r2SCAN run on MgCo6As2P2 (Amm2) finished: quadrupole coupling size (As) = 51.5 MHz, highest NQR line (As) = 28.3 MHz
r2SCAN run on LaMn4Si2 (P42/mnm) finished: quadrupole coupling size (Mn) = 16.0 MHz, highest NQR line (Mn) = 4.61 MHz, field gradient Vzz (Si) = -0.80 ×10²¹ V/m², field gradient's asymmetry (Si) = 0.80
r2SCAN run on Ga1 Mg2 Pd8 (C2/m) finished: quadrupole coupling size (Ga) = 13.4 MHz, highest NQR line (Ga) = 7.26 MHz
r2SCAN run on Cu2 Ga1 Ti3 (P4/mmm) finished: quadrupole coupling size (Ga) = 34.7 MHz, highest NQR line (Ga) = 17.4 MHz
r2SCAN run on Ag2 La1 Sr1 (Amm2) finished: quadrupole coupling size (La) = 19.1 MHz, highest NQR line (La) = 4.04 MHz
r2SCAN+rVV10 run on Cl6 In1 K2 Tl3 (C2/m) finished: quadrupole coupling size (In) = 15.8 MHz, highest NQR line (In) = 2.60 MHz
r2SCAN run on MgPt2In (Pmm2) finished: quadrupole coupling size (In) = 107 MHz, highest NQR line (In) = 17.8 MHz
r2SCAN run on KLiZrO3 (Cmcm) finished: quadrupole coupling size (Li) = 0.121 MHz, highest NQR line (Li) = 0.065 MHz, field gradient Vzz (Zr) = 8.31 ×10²¹ V/m², field gradient's asymmetry (Zr) = 0.87, quadrupole coupling size (Zr) = 35.4 MHz, highest NQR line (Zr) = 9.55 MHz
r2SCAN run on Cr2 Ru5 V1 (Fmm2) finished: quadrupole coupling size (Cr) = 2.40 MHz, highest NQR line (Cr) = 1.21 MHz
r2SCAN run on Hf1 Nb1 Rh1 Ti1 (P4mm) finished: quadrupole coupling size (Ti) = 0.995 MHz, highest NQR line (Ti) = 0.213 MHz, field gradient Vzz (Nb) = 7.81 ×10²¹ V/m², field gradient's asymmetry (Nb) = 0.00, quadrupole coupling size (Nb) = 60.4 MHz, highest NQR line (Nb) = 10.1 MHz
r2SCAN run on Mn1 Nb2 Si3 (P6₃/mmc) finished: quadrupole coupling size (Mn) = 34.2 MHz, highest NQR line (Mn) = 10.3 MHz, field gradient Vzz (Si) = -3.93 ×10²¹ V/m², field gradient's asymmetry (Si) = 0.12
r2SCAN+rVV10 run on Ba1 Ir1 Sr2 (Cmcm) finished: quadrupole coupling size (Sr) = 21.9 MHz, highest NQR line (Sr) = 3.65 MHz